PBEsol on r2SCAN geometries gives Cu_W in a-W2N (average over sites) (remark: not checked against measurements; a learned potential made the glass; sites were chosen for an easy hop of the host's atom) an energy gained on bringing a W vacancy from far away to a neighbouring site of -0.13 eV.

harmonic transition-state theory on RPBE//rev-vdW-DF2 gives the reaction Al(N(CH3)2)2(Cp)* → Al(N(CH3)2)(Cp)* + N(CH3)2* on Al/Co-terminated CoAl(110) a log10 k_b (s⁻¹ per site, unit coverages) at 300 °C of 5.6 and a log10 γ at 300 °C, γ = reaction probability per gas-surface collision of -4.8.

BEEF-vdW on rescaled rev-vdW-DF2 geometries gives B_Si in TaSi2(10-12) (Si termination, depth 4.2 Å) (remark: the same calculation in rev-vdW-DF2 missed its lab check on pure metals) a substitutional impurity formation energy (μ_B set by gaseous BH3 minus 3/2 H2, μ_Si by bulk solid Si) of 0.62 eV.

CCSD(T)//ωB97X-D3(BJ) gives gaseous CrI3 (name: chromium triiodide) (remark: not checked against measurements; probably a little low, as the bonds to iodine come out too short) a vertical electron affinity of 3.48 eV and a vertical detachment energy of the anion of 4.23 eV.

DD-r2SCAN predicts that the P-O pair (P_Si–O_C) in 3C-SiC (No. 216) (lowest-energy configuration for each charge state) (remark: the pair may not be bound; not checked against measurements) has an ε(+2/+3) − E_v of 0.38 eV, a pressure derivative of the (+3/+2) level position above the valence-band maximum of 7 meV/GPa and a linear pressure coefficient of E_CBM − ε(+3/+2) of -9 meV/GPa.

rev-vdW-DF2 on r2SCAN+rVV10 geometries gives single Ag atom on free-standing monolayer 1H-WS2 with one S of the top layer substituted by O (remark: not checked against measurements) a penetration barrier from above, relative to the landing site of 7.24 eV and a penetration barrier from below, relative to the landing site of 7.21 eV.

optB88-vdW//rev-vdW-DF2 predicts that the H-transfer step from adsorbed CH2CH2I to the Mo(110) surface, CH2CH2I* → CH2CHI* + H* (remark: the same calculation in rev-vdW-DF2 missed its lab check; the path may rise further; only an estimate, as no saddle converged; a reactant or product has no intact minimum) has a forward barrier E_a,fwd, referenced to the adsorbed reactant of 0.13 eV.

scalar-relativistic ωB97M-V predicts that a single gas-phase pair of neutral Li and O atoms (lowest electronic state found, head-on collision, vs. center-of-mass energy) (remark: not checked against measurements) has a r_min(E = 1 eV) of 1.087 Å, a r_min(E = 3 eV) of 1.023 Å, a r_min(E = 10 eV) of 0.884 Å, a r_min(E = 30 eV) of 0.670 Å, a r_min(E = 100 eV) of 0.4311 Å and a r_min(E = 300 eV) of 0.2826 Å.

PBEsol on r2SCAN geometries predicts that the model's only Hf atom bonded to six O and one Al in the amorphous HfO2 in a stack of HfO2 (amorphous) contacted on both sides by Ti3AlC(001) (remark: atoms' shifts narrowly missed their lab check; one small model of the interface; the stack's own moments are left out; the shift's zero is unsure by a few tenths of an eV; the frozen core made Hf's shifts 21% too large in test molecules) has an initial-state Hf 4f binding-energy shift (relative to the mean line 3 to 5.5 Å from the metal in the amorphous HfO2) of -0.40 eV.

r2SCAN+rVV10 on rescaled PBEsol geometries gives the (5 4 -1) surface plane of NiAl (No. 221) (unreconstructed (110) vicinal) (remark: not checked against measurements) a work function Φ of 4.72 eV.

LAK on r2SCAN geometries gives a Zn atom (bonded to 4 O; 3.84 Å from the defect) at an O vacancy (charge 0; the missing O was bonded to 2 In and 2 Zn; nearest metals Zn at 1.7 Å, Zn at 1.8 Å, In at 2.4 Å, In at 2.7 Å and Zn at 2.7 Å) in non-crystalline In–Ga–Zn oxide with [In]:[Ga]:[Zn] = 5:1:3 (remark: such values missed their lab check; a learned potential made the glass) a C_Q(⁶⁷Zn) of -30.3 MHz.

r2SCAN gives an Li atom inserted into amorphous Ta3N5 (Fermi level at the middle of the band gap) (remark: not checked against measurements; a learned potential made the glass) a stable charge state q of 1 e.

LDA predicts that Lu,Nb-codoped polar orthorhombic HfO2 (Pca2₁) with 3.12% Lu and 3.12% Nb on the cation sites (fully relaxed at zero stress, one Hf30LuNbO64 special quasirandom structure, uniform switching path that exchanges the polar and spacer layers) (remark: the same calculation in r2SCAN+rVV10 missed its lab check; another path to the same state is lower; real films switch at far lower fields) has an intrinsic coercive field from the maximum slope of the switching path, forward of 20.8 MV/cm and an intrinsic coercive field from the maximum slope of the switching path, backward of 21.0 MV/cm.

optB86b-vdW on r2SCAN geometries gives Mg migration by the vacancy mechanism in RuAl (Pm-3m) (on Ru's site, paired with a vacancy of Ru) (remark: not checked against measurements) a binding energy of the solute–vacancy pair (positive values mean binding) of 0.21 eV.

RPBE//r2SCAN+rVV10 gives the reaction O-H* + AlMe3 → O-AlMe2* + CH4 (first ligand exchange) on hydroxylated anatase TiO2(001) surface with a terminal OH density of 4.7 nm⁻² (1.28 nm² slab cell) (remark: r2SCAN+rVV10 missed its lab check on barriers) a transition-state energy relative to the adsorbed state of 0.36 eV and a saddle-point energy relative to the separated reactants of -0.05 eV.

PBE0-D3(BJ)//ωB97X-D3(BJ) predicts that the gas-phase dissociative ionization e⁻ + SbOCl2 → SbCl2 + O⁺ + 2 e⁻ (remark: not checked against measurements) has a thermodynamic threshold energy at 0 K of 16.76 eV.

r2SCAN gives the C-C pair (C_Si–C_N) in beta-Si3N4 (charge +1, C1 symmetry, local vibrational mode: the 4th highest of 4, in a phonon gap) (remark: the structure may be metastable in r2SCAN; may lie within the host's longitudinal optical band) an angle between the c axis and the displacement of the defect C atom closest to N of 64 °.

transition-state theory with Eckart tunneling on r2SCAN-D4//ωB97X-D3(BJ) gives the gas-phase reaction Hf(MeCp)2(CH3)2 + SiH3OH → Hf(OSiH3)(MeCp)(CH3)2 + MeCpH (second reactant: a molecular model of a lone silanol, in its smallest model; surface modeled: silica; MeCpH: 1-methylcyclopentadiene) (remark: not checked against measurements; part of the path wasn't followed, so the barrier may be higher) a log10 rate constant (cm3 molecule-1 s-1, 100 °C, high-P limit) of -21.1, a log10 rate constant (cm3 molecule-1 s-1, 200 °C, high-P limit) of -19.9, a log10 rate constant (cm3 molecule-1 s-1, 300 °C, high-P limit) of -19.1 and a log10 rate constant (cm3 molecule-1 s-1, 400 °C, high-P limit) of -18.5.

ωB97M-V//PBE0-D3(BJ) predicts that the gas-phase reaction BiH2I → BiH + HI (remark: not checked against measurements; spin-orbit coupling is treated only roughly) has a reaction enthalpy at 298 K of 102.6 kJ mol⁻¹, a Δ_rG (298 K, 1 bar) of 69 kJ mol⁻¹, a Δ_rG (500 K, 1 bar) of 46 kJ mol⁻¹ and a Δ_rG (700 K, 1 bar) of 23 kJ mol⁻¹.

LAK on r2SCAN geometries predicts that an H atom (of a hydroxyl; nearest O at 0.988 and 1.79 Å; its O has Ga at 1.88 Å (which has 4 O), In at 2.18 Å (5 O)) at interstitial H (charge +1; as a hydroxyl; nearest metals Ga at 2.3 Å, In at 2.8 Å, In at 2.9 Å, In at 3.2 Å and In at 3.3 Å) in a-InGaZnO4 (low density, 5.53 g/cc) (remark: such values missed their lab check, which had only other elements; a learned potential made the glass) has a nuclear quadrupole coupling constant C_Q of ²H of 0.226 MHz and a quadrupolar asymmetry of 0.11.

LAK on r2SCAN geometries predicts that an In atom (neighbours O at 2.12, 2.16, 2.18, 2.19, 2.19 and 2.51 Å; nearest metal Zn at 2.99 Å; 3.95 Å from the defect) at an O vacancy holding one H (charge 0; as H on metal; the missing O was bonded to 2 In and 1 Ga; nearest metals Ga at 1.6 Å, In at 1.8 Å, In at 3.2 Å, Ga at 3.2 Å and Zn at 3.5 Å) in amorphous In-Ga-Zn oxide (In:Ga:Zn = 2:1:2) (remark: a learned potential made the glass; this form is never the stable one in HSE06) has a s contribution to the local spin moment in the PAW sphere of -0.002 electrons, a p-projected spin density integrated over the atomic PAW sphere of -0.002 electrons and a local d spin magnetization in the PAW sphere of 0.000 electrons.

CCSD(T)//ωB97X-D3(BJ) predicts that the electron-induced dipolar dissociation of gaseous AsHF into H⁻ and AsF⁺ (remark: not checked against measurements) has a thermodynamic threshold energy at 0 K of 11.37 eV.

ωB97M-V/SMD//B3LYP-D4 predicts that the aqueous oxidation of the Si-B bond of SiH2(OH)-BH3⁻ (a cluster model of boron-doped silicon) by HO2⁻ (one-step oxidation, [etchant] = 1 M, 3 extra explicit H2O) (remark: this method missed its lab check; continuum solvation is poor at so high a charge) has a Gibbs free energy barrier at 25 °C (largest rise from the reactants or any preceding minimum) of 87.8 kJ mol⁻¹, a log10 of the per-bond transition state theory rate in s⁻¹ at 25 °C in 1 M etchant of -2.6 and a dilute-limit log k at 25 °C (k = second-order Eyring rate constant per bond in M⁻¹ s⁻¹) of -2.6.

PBEsol gives a Cl-on-O substitution in wurtzite BeO (in the q = +1 charge state) a Cl-Be bond length (3 nearest Be atoms) of 1.97 Å, a k_stretch(Cl–Be) for the 3 nearest Be atoms of 6.3 eV/Å², a 4th shortest Cl–Be interatomic distance of 2.03 Å and a Cl–Be stretching force constant for the 4th nearest Be atom of 3.9 eV/Å².